Relaxed structures from a DFT study of the etch step (*N)2HfF2 + HF(g) → (*N)HfF3 + *NH (HF breaking the Hf-N back bond; once the site has reacted with 1 HF; Hf in place of the reacting Si atom; the site also has a dative bond to *NH; the site also has a dative bond to *NH2) on β-Si3N4(0001) with 6.0 NH2 and 6.0 NH per nm²

They can include metastable forms, forms that only their symmetry keeps from distorting, and reference structures, such as a clean host or a free molecule. Many lattices were held, and may come from another functional. Learned potentials proposed many of the starting structures, and made any amorphous part.

A slab (3 F, 45 H, 1 Hf, 68 N and 44 Si atoms), relaxed in r2SCAN+rVV10 with the first 60 atoms held:
161
Lattice="13.1581 0 0 -6.5791 11.3953 0 0 0 25" pbc="T T F"
H 10.907 0.976 6
H 6.859 1.361 6
H 1.971 1.461 6
H 4.328 4.775 6
H 0.28 5.159 6
H 8.55 5.26 6
H -2.251 8.573 6
H 6.859 8.958 6
H 1.971 9.058 6
H 4.546 1.866 6.36
H -0.657 2.727 6.36
H 9.269 3.005 6.359
H -2.033 5.664 6.36
H 5.922 6.525 6.36
H 2.689 6.803 6.359
H 4.546 9.463 6.36
H -0.657 10.323 6.36
H -3.89 10.602 6.359
N 8.772 0 7.197
Si 10.487 0.212 7.197
Si 7.731 1.379 7.197
Si 1.52 2.207 7.197
N -0.203 2.392 7.197
N 4.609 2.426 7.197
N 8.752 2.779 7.197
N 2.193 3.798 7.197
Si 3.908 4.011 7.197
Si 1.152 5.177 7.197
Si 8.099 6.006 7.197
N -1.97 6.225 7.197
N 6.376 6.191 7.197
N 2.173 6.577 7.197
N -4.386 7.597 7.197
Si -2.672 7.809 7.197
Si 7.731 8.975 7.197
Si 1.52 9.804 7.197
N -0.203 9.989 7.197
N 4.609 10.023 7.197
N -4.406 10.375 7.197
N 4.386 0 8.649
N 10.985 1.02 8.649
N 1.97 1.372 8.649
N 6.783 1.406 8.649
Si 5.059 1.591 8.649
Si -1.152 2.42 8.649
Si 9.251 3.586 8.649
N -2.193 3.799 8.649
N 4.406 4.818 8.649
N 0.203 5.205 8.649
N 8.549 5.171 8.649
Si -1.52 5.389 8.649
Si 5.427 6.218 8.649
Si 2.672 7.384 8.649
N 4.386 7.597 8.649
N -2.173 8.617 8.649
N 1.97 8.969 8.649
N 6.782 9.003 8.649
Si 5.059 9.188 8.649
Si -1.152 10.017 8.649
Si -3.908 11.183 8.649
N 8.773 0.015 10.141
Si 10.497 0.208 10.112
Si 7.729 1.402 10.111
Si 1.514 2.193 10.124
N -0.22 2.409 10.104
N 4.608 2.413 10.092
N 8.751 2.805 10.103
N 2.194 3.792 10.147
Si 3.91 4.002 10.108
Si 1.16 5.181 10.112
Si 8.077 6.003 10.1
N -1.948 6.22 10.093
N 6.354 6.186 10.096
N 2.178 6.591 10.098
N 8.769 7.582 10.127
Si -2.67 7.797 10.097
Si 7.739 8.968 10.096
Si 1.518 9.811 10.099
N -0.203 9.981 10.083
N 4.62 10.017 10.094
N -4.357 10.322 10.06
N 1.951 1.28 11.484
Si 5.048 1.566 11.537
Si -1.191 2.438 11.532
N -2.168 8.6 11.547
Si -1.141 9.984 11.537
Si -3.875 11.159 11.481
N 11 1.007 11.584
N 6.778 1.453 11.573
Si 9.23 3.631 11.557
N 10.947 3.826 11.624
N 4.405 4.794 11.574
N 0.226 5.198 11.582
N 8.522 5.201 11.566
Si -1.495 5.405 11.557
Si 5.409 6.206 11.559
Si 2.674 7.41 11.554
N 4.394 7.606 11.633
N 1.959 8.983 11.554
N 6.817 9.066 11.564
Si 5.09 9.191 11.553
N -2.165 11.361 11.594
N 4.36 2.36 12.901
N 8.742 2.75 12.943
N -2.032 6.267 12.931
N 6.43 6.279 12.926
N 2.189 6.545 12.944
N -0.153 10.001 12.928
N 4.571 10.051 12.929
Si 10.456 0.202 13.041
Si 7.715 1.385 13.033
N -0.254 2.487 13.019
Si 8.12 6.078 13.011
Si -2.672 7.846 13.021
Si 7.736 9.055 13.041
Si 1.541 9.807 13.022
N -4.383 10.458 12.981
Si 3.873 4.027 13.051
Si 1.175 5.172 13.057
N 8.748 0.014 13.16
N -4.381 7.675 13.169
N 2.19 3.821 13.316
H -0.348 3.424 13.44
Hf 1.849 1.77 13.497
H -2.439 5.636 13.622
H 2.939 6.521 13.636
H 6.073 6.948 13.609
H -3.596 10.32 13.624
H -0.553 10.616 13.632
H -0.822 1.948 13.682
H 9.45 2.809 13.669
H 4.248 9.416 13.657
H 4.71 1.928 13.752
N 4.496 4.835 14.427
N 0.112 5.126 14.415
H 5.475 5.09 14.418
N 8.674 5.248 14.425
N -2.226 8.746 14.421
N 2.099 9.003 14.435
N 6.745 8.973 14.448
N 10.942 0.972 14.506
N 6.737 1.369 14.451
H -0.566 5.864 14.54
H 8.297 4.323 14.587
H 1.8 8.058 14.623
H -1.247 8.896 14.616
H 6.205 9.807 14.644
F 0.617 0.849 14.774
H 11.833 0.741 14.938
H 6.316 2.197 14.853
F 3.113 1.372 15.053
H 7.028 0.758 15.202
H 10.23 1.143 15.201
H 4.239 4.416 15.314
H 0.542 4.846 15.286
H 8.626 5.799 15.273
H -2.745 8.53 15.262
H 7.28 8.73 15.275
H 2.171 9.559 15.276
H 4.07 2.017 15.963
F 4.744 2.508 16.452

A slab (3 F, 45 H, 1 Hf, 68 N and 44 Si atoms), relaxed in r2SCAN+rVV10 with the first 60 atoms held:
161
Lattice="13.1581 0 0 -6.5791 11.3953 0 0 0 25" pbc="T T F"
H 10.907 0.976 6
H 6.859 1.361 6
H 1.971 1.461 6
H 4.328 4.775 6
H 0.28 5.159 6
H 8.55 5.26 6
H -2.251 8.573 6
H 6.859 8.958 6
H 1.971 9.058 6
H 4.546 1.866 6.36
H -0.657 2.727 6.36
H 9.269 3.005 6.359
H -2.033 5.664 6.36
H 5.922 6.525 6.36
H 2.689 6.803 6.359
H 4.546 9.463 6.36
H -0.657 10.323 6.36
H -3.89 10.602 6.359
N 8.772 0 7.197
Si 10.487 0.212 7.197
Si 7.731 1.379 7.197
Si 1.52 2.207 7.197
N -0.203 2.392 7.197
N 4.609 2.426 7.197
N 8.752 2.779 7.197
N 2.193 3.798 7.197
Si 3.908 4.011 7.197
Si 1.152 5.177 7.197
Si 8.099 6.006 7.197
N -1.97 6.225 7.197
N 6.376 6.191 7.197
N 2.173 6.577 7.197
N -4.386 7.597 7.197
Si -2.672 7.809 7.197
Si 7.731 8.975 7.197
Si 1.52 9.804 7.197
N -0.203 9.989 7.197
N 4.609 10.023 7.197
N -4.406 10.375 7.197
N 4.386 0 8.649
N 10.985 1.02 8.649
N 1.97 1.372 8.649
N 6.783 1.406 8.649
Si 5.059 1.591 8.649
Si -1.152 2.42 8.649
Si 9.251 3.586 8.649
N -2.193 3.799 8.649
N 4.406 4.818 8.649
N 0.203 5.205 8.649
N 8.549 5.171 8.649
Si -1.52 5.389 8.649
Si 5.427 6.218 8.649
Si 2.672 7.384 8.649
N 4.386 7.597 8.649
N -2.173 8.617 8.649
N 1.97 8.969 8.649
N 6.782 9.003 8.649
Si 5.059 9.188 8.649
Si -1.152 10.017 8.649
Si -3.908 11.183 8.649
N 8.777 0.013 10.13
Si 10.499 0.207 10.111
Si 7.735 1.399 10.106
Si 1.512 2.194 10.124
N -0.223 2.409 10.109
N 4.615 2.415 10.09
N 8.75 2.807 10.102
N 2.193 3.792 10.144
Si 3.91 4 10.11
Si 1.16 5.182 10.112
Si 8.074 5.999 10.103
N -1.949 6.22 10.093
N 6.353 6.186 10.101
N 2.175 6.591 10.097
N 8.769 7.58 10.131
Si -2.669 7.796 10.097
Si 7.741 8.965 10.092
Si 1.52 9.809 10.103
N -0.203 9.976 10.082
N 4.625 10.018 10.096
N -4.358 10.322 10.058
N 1.946 1.28 11.485
Si 5.066 1.571 11.535
Si -1.199 2.437 11.536
Si -1.141 9.984 11.535
Si -3.861 11.169 11.469
N 11.003 1.001 11.587
N 6.791 1.443 11.564
Si 9.224 3.63 11.56
N 10.94 3.827 11.619
N 4.397 4.789 11.578
N 0.226 5.197 11.582
N 8.51 5.201 11.575
Si -1.495 5.402 11.555
Si 5.398 6.2 11.561
Si 2.668 7.414 11.554
N 4.39 7.603 11.616
N -2.176 8.6 11.55
N 1.959 8.987 11.559
N 6.816 9.057 11.569
Si 5.082 9.184 11.551
N -2.157 11.368 11.585
N 4.411 2.378 12.889
N 8.744 2.742 12.944
N -2.039 6.26 12.928
N 6.409 6.272 12.937
N 2.197 6.539 12.939
N -0.164 9.992 12.926
N 4.586 10.041 12.937
Si 10.458 0.187 13.039
Si 7.723 1.368 13.025
N -0.292 2.5 13.045
Si 8.097 6.068 13.025
Si -2.669 7.84 13.024
Si 7.776 9.058 13.003
Si 1.525 9.801 13.045
N -4.352 10.445 12.958
N 8.757 0.001 13.14
Si 3.869 4.01 13.056
Si 1.183 5.17 13.055
N -4.389 7.663 13.185
N 2.181 3.81 13.317
H -0.365 3.45 13.44
Hf 1.807 1.757 13.497
H -2.439 5.628 13.622
H -3.569 10.328 13.609
H -0.557 10.601 13.64
H -0.892 1.991 13.706
H 9.467 2.777 13.659
H 2.928 6.568 13.651
H 5.93 6.751 13.7
H 4.401 9.398 13.706
H 4.565 1.874 13.758
N 6.747 1.331 14.442
N 0.116 5.141 14.414
N 8.653 5.24 14.436
N -2.228 8.731 14.43
N 10.91 0.976 14.511
N 4.461 4.783 14.457
H -0.551 5.89 14.532
N 1.847 9.026 14.536
N 6.881 9.219 14.532
H 8.313 4.298 14.579
H 5.423 5.046 14.592
H 1.574 8.051 14.566
H -1.249 8.906 14.615
F 0.551 0.724 14.705
H 6.674 10.215 14.665
H 6.257 2.149 14.775
H 5.766 8.527 14.788
H 11.796 0.738 14.948
F 3.079 1.35 14.955
F 4.84 7.976 14.963
H 2.758 9.102 14.972
H 7.078 0.766 15.211
H 10.176 1.036 15.203
H 3.971 4.615 15.323
H 0.548 4.875 15.288
H 8.605 5.775 15.293
H -2.717 8.474 15.277
H 7.537 8.98 15.274

A slab (2 F, 44 H, 1 Hf, 68 N and 44 Si atoms), relaxed in r2SCAN+rVV10 with the first 60 atoms held:
159
Lattice="13.1581 0 0 -6.5791 11.3953 0 0 0 25" pbc="T T F"
H 10.907 0.976 6
H 6.859 1.361 6
H 1.971 1.461 6
H 4.328 4.775 6
H 0.28 5.159 6
H 8.55 5.26 6
H -2.251 8.573 6
H 6.859 8.958 6
H 1.971 9.058 6
H 4.546 1.866 6.36
H -0.657 2.727 6.36
H 9.269 3.005 6.359
H -2.033 5.664 6.36
H 5.922 6.525 6.36
H 2.689 6.803 6.359
H 4.546 9.463 6.36
H -0.657 10.323 6.36
H -3.89 10.602 6.359
N 8.772 0 7.197
Si 10.487 0.212 7.197
Si 7.731 1.379 7.197
Si 1.52 2.207 7.197
N -0.203 2.392 7.197
N 4.609 2.426 7.197
N 8.752 2.779 7.197
N 2.193 3.798 7.197
Si 3.908 4.011 7.197
Si 1.152 5.177 7.197
Si 8.099 6.006 7.197
N -1.97 6.225 7.197
N 6.376 6.191 7.197
N 2.173 6.577 7.197
N -4.386 7.597 7.197
Si -2.672 7.809 7.197
Si 7.731 8.975 7.197
Si 1.52 9.804 7.197
N -0.203 9.989 7.197
N 4.609 10.023 7.197
N -4.406 10.375 7.197
N 4.386 0 8.649
N 10.985 1.02 8.649
N 1.97 1.372 8.649
N 6.783 1.406 8.649
Si 5.059 1.591 8.649
Si -1.152 2.42 8.649
Si 9.251 3.586 8.649
N -2.193 3.799 8.649
N 4.406 4.818 8.649
N 0.203 5.205 8.649
N 8.549 5.171 8.649
Si -1.52 5.389 8.649
Si 5.427 6.218 8.649
Si 2.672 7.384 8.649
N 4.386 7.597 8.649
N -2.173 8.617 8.649
N 1.97 8.969 8.649
N 6.782 9.003 8.649
Si 5.059 9.188 8.649
Si -1.152 10.017 8.649
Si -3.908 11.183 8.649
N 8.776 0.01 10.129
Si 10.496 0.207 10.109
Si 7.734 1.396 10.104
Si 1.513 2.193 10.126
N -0.223 2.409 10.107
N 4.615 2.415 10.092
N 8.75 2.803 10.1
N 2.193 3.792 10.144
Si 3.909 4 10.108
Si 1.16 5.182 10.111
Si 8.076 6.002 10.099
N -1.947 6.223 10.091
N 6.353 6.184 10.098
N 2.179 6.591 10.099
N 8.77 7.58 10.125
Si -2.671 7.798 10.096
Si 7.742 8.966 10.096
Si 1.518 9.808 10.102
N -0.205 9.978 10.083
N 4.621 10.016 10.099
N -4.358 10.324 10.062
N 1.948 1.285 11.49
Si 5.066 1.573 11.539
Si -1.202 2.44 11.53
N -2.179 8.606 11.547
Si -1.145 9.987 11.537
Si -3.872 11.167 11.481
N 10.987 1.013 11.58
N 6.79 1.439 11.561
Si 9.225 3.627 11.556
N 10.94 3.83 11.618
N 4.396 4.794 11.576
N 0.224 5.195 11.579
N 8.513 5.197 11.567
Si -1.497 5.406 11.553
Si 5.405 6.199 11.56
Si 2.672 7.412 11.557
N 4.395 7.601 11.636
N 1.963 8.984 11.558
N 6.821 9.047 11.565
Si 5.093 9.184 11.55
N -2.164 11.371 11.6
N 4.44 2.398 12.895
N 8.74 2.744 12.941
N -2.033 6.269 12.926
N 6.422 6.262 12.935
N 2.19 6.536 12.944
N -0.158 9.987 12.921
N 4.599 10.062 12.923
Si 10.457 0.196 13.036
Si 7.719 1.37 13.022
N -0.297 2.495 13.039
Si 3.865 4.016 13.049
Si 8.117 6.071 13.013
Si -2.673 7.847 13.022
Si 7.745 9.053 13.037
Si 1.532 9.804 13.036
N -4.388 10.46 12.977
N 8.757 0.005 13.14
Si 1.176 5.162 13.051
N -4.386 7.667 13.173
N 2.181 3.805 13.314
H -0.374 3.442 13.442
Hf 1.791 1.748 13.509
H -2.431 5.637 13.621
H 2.948 6.496 13.626
H 6.04 6.902 13.627
H -3.609 10.341 13.633
H -0.557 10.577 13.647
H -0.895 1.98 13.697
H 9.457 2.787 13.66
H 4.546 1.873 13.759
H 4.683 9.509 13.767
N 6.752 1.327 14.444
N 4.446 4.846 14.444
N 0.107 5.124 14.409
N 8.673 5.239 14.424
N -2.231 8.739 14.426
N 10.919 0.956 14.515
H 5.434 5.046 14.521
H -0.555 5.876 14.534
N 1.88 9.045 14.533
N 6.773 9.05 14.474
H 8.316 4.306 14.58
H 1.735 8.046 14.59
H -1.255 8.891 14.637
F 0.55 0.787 14.766
H 6.249 2.136 14.778
H 6.536 9.991 14.779
H 11.821 0.753 14.941
F 3.095 1.379 14.954
H 2.712 9.312 15.037
H 7.082 0.758 15.211
H 10.194 1.07 15.208
H 7.264 8.596 15.236
H 4.057 4.506 15.314
H 0.538 4.847 15.28
H 8.654 5.783 15.277
H -2.764 8.536 15.26
